Calculated properties

At the r2SCAN ΔSCF on r2SCAN+rVV10 geometries level, a surface Co atom (bonded to 9 Co, and to 2 C and Mo of the adsorbate; 0.3 Å above the adsorbate-free surface's top heavy atom) beside intact adsorbed Mo(C6H6)2 on Co(0001) (clean surface) (surface coverage 1.19 nm⁻²) (remark: its lab check passed, but had no case like this; partly dissociated, with a bond stretched by over 18%; about the mean of a spin-split line) shows a Co 2p3/2 binding energy shift relative to the substrate peak of -0.09 eV, an initial-state part of BE(Co 2p3/2) − BE(substrate Co 2p3/2) of -0.08 eV and a core-hole screening contribution to the Co 2p3/2 BE shift relative to the substrate signal of -0.01 eV.